DFT results

Q: What does DFT-PBEsol give for the band of the antisymmetric deformation of CH3 bonded to C (mixed with the scissor of CH2 bonded to C and N; 4 modes per cell) at the reacting site after the step O-SiMe3* + SiH2(NEt2)2 → O-SiH2(NEt2)* + SiMe3(NEt2) (earlier: SiMe3(NMe2) binds at O-H and loses NMe2 as HNMe2) on hydroxylated α-cristobalite SiO2(101) (single silanols, 4.9 OH/nm²) (simulation cell of 1.6 nm²) (remark: such values missed their lab check in r2SCAN+rVV10; the product may have lower forms)?
A: The harmonic band position averaged over modes with intensities as weights is 1422 cm^-1.

Task: estimate the DFT-r2SCAN result for Ti_{Si} in trinickel silicide in Pm-3m (element-rich limits at μ_i = μ_i(pure element) or where a vacancy formation energy reaches zero, other compounds neglected) (remark: not checked against measurements).
Answer: dissolution energy of Ti from bulk Ti (Ni-rich) -1.60 eV and dissolution energy of Ti from bulk Ti (Si-rich) 0.14 eV

Q: What does r2SCAN+rVV10 on r2SCAN geometries give for one impact of a neutral 50 eV Ar atom on hydroxylated monoclinic HfO2(-111), with 2.3 terminal OH and 2.3 bridging OH per nm², after 4.6 exchanges per nm² of OH for F (incident along the normal, aimed at a point 0.1 Å from the highest Hf atom, on a line that passes 1.88 Å from F 0.6 Å above the top and 0.10 Å from Hf 0.4 Å below the top, slab at 0 K) (remark: not checked against measurements; the pseudopotentials make the closest collision's repulsion too high; one trajectory, not a mean; too near zero to tell its sign)?
A: The net energy change of the relaxed slab plus any departed species at rest, relative to the pristine slab and the free projectile is 0.05 eV.

Task: estimate the r2SCAN+rVV10 result for a neutral Te atom on Si's site in clean Si(001)-2×1 at an in-plane strain of +1.5% (surface supercell of 2.44 nm²).
Answer: bond length averaged over all bonds from a second-atomic-layer Te atom to the host lattice 2.67 Å, mean Te-host bond distance (Te in the 6th atomic layer) 2.65 Å and average Te bond length to host neighbours, layer 9 2.66 Å

Task: estimate the DFT-r2SCAN result for an additional cobalt atom in the amorphous Y2O3 matrix (in the +2 charge state, mean over the most stable site of each cell) (remark: a learned potential made the glass).
Answer: q_Bader(Co) 1.14 e and spin moment of the whole cell (N↑ − N↓) 3 Bohr magnetons

Q: What does r2SCAN+rVV10 give for a shorted capacitor of wurtzite Al0.67Sc0.33N (0001) between Mo(110) electrodes (8 cation planes thick, ordered alloy with zigzag chains of the rarer cation, bcc Mo strained to fit the film, single domain, with In in place of all the outermost cations at its top interface, polarized away from the top interface, planes counted from the interface that the polarization points away from) (remark: not checked against measurements; an interface reacted)?
A: The polar cation–anion offset (out of plane, cation plane no. 1) is 2.23 Å, the polar cation–anion offset (out of plane, cation plane no. 2) is 0.48 Å, the polar cation–anion offset (out of plane, cation plane no. 3) is 0.49 Å, the polar cation–anion offset (out of plane, cation plane no. 4) is 0.50 Å, the polar cation–anion offset (out of plane, cation plane no. 5) is 0.50 Å and the polar cation–anion offset (out of plane, cation plane no. 6) is 0.50 Å.

Q: What does r2SCAN+rVV10//rev-vdW-DF2 give for the HCOOH* → HCOO* + H* step on the (0001) facet of Ru precovered with 1.3 hfac per nm² (1.59 nm² cell, hfac: hexafluoroacetylacetonate) (remark: the same calculation in rev-vdW-DF2 missed its lab check on clean surfaces' barriers; an adsorbed state may be short-lived)?
A: The activation barrier relative to the adsorbed reactant is 0.56 eV.

Task: estimate the LAK on r2SCAN geometries result for MgZnO2 (Pmc2₁) containing 6.6×10²⁰ cm⁻³ Nb dopants on Mg sites (Nb occupancy of 3.12% of the Mg sites) (chemically ordered alloy, periodic neutral impurities, r2SCAN lattice of the undoped host, spin-orbit coupling neglected) (remark: not checked against measurements).
Answer: magnetic moment per dopant atom 2.01 Bohr magnetons, local spin moment m_Nb 1.51 Bohr magnetons and magnetic moment on the neighbours of Nb 0.12 Bohr magnetons

Task: estimate the ωB97M-V/C-PCM//B3LYP-D4 result for oxidation of the Si-H bond of Si(SiH3)2F-H by H2O2 in HCl-containing aqueous solution, Si(SiH3)2F-H modelling Si (multi-step oxidation pathway, 3 extra explicit waters, 1 mol L⁻¹ pre-associated etchant) (remark: this method missed its lab check; the change with temperature is unreliable).
Answer: log₁₀(k_TST/s⁻¹) per bond (80 °C, [preassociated etchant] = 1 M) -6.8

Task: estimate the r2SCAN molecular dynamics result for the recoil ejection of Al(OH) from the surface of hydroxylated α-Al2O3(1-102), with 4.1 terminal OH and 4.1 bridging OH per nm² (kick along the outward normal to the group Al(OH) as a whole, which has 5 Al-O bonds to the surface and whose Al lies 2.26 Å below the highest atom, 1.22 nm² cell at 0 K, one trajectory after a recoil of 20.88 eV).
Answer: net spin moment inside the atomic spheres of the Al(OH) at 5.63 fs 0.00 Bohr magnetons, net spin moment inside the atomic spheres of the Al(OH) at 11.48 fs 0.00 Bohr magnetons, net spin moment inside the atomic spheres of the Al(OH) at 17.89 fs 0.00 Bohr magnetons, net spin moment inside the atomic spheres of the Al(OH) at 25.24 fs 0.00 Bohr magnetons, net spin moment inside the atomic spheres of the Al(OH) at 32.32 fs 0.00 Bohr magnetons and net spin moment inside the atomic spheres of the Al(OH) at 42.82 fs 0.32 Bohr magnetons

Task: estimate the r2SCAN+rVV10 result for a C DB backed by three Si atoms near the 4H-SiC(0001)/Al2O3 interface (1.0 Å into the 4H-SiC from interface 2, the C face, (000-1), of 4H-SiC against Al2O3, total charge 0, reaction: C• + H2 → C-H + H) (remark: one path at one site in one model; an end point may not be fully relaxed; the same calculation in HSE06 missed its lab check).
Answer: ΔE of reaction, isolated reactants to isolated products 0.47 eV

Q: What does RPBE on rescaled r2SCAN geometries give for one additional He atom incorporated in an amorphous Ta36Si14N50 matrix (in one cell, at the highest saddle of the easiest endless path, with nearby atoms Si 1.85, N 1.93, N 2.03, Si 2.11, Ta 2.63, Ta 2.69 Å away, without zero-point energy) (remark: not checked against measurements; the glass itself settled at a site, which makes this unsure; a most stable site has a host atom moved to another place, and a lower one may have been missed; for H in metallic glasses such barriers are mostly above the measured ones; a learned potential made the glass)?
A: The diffusivity activation energy (E_a) is 1.78 eV.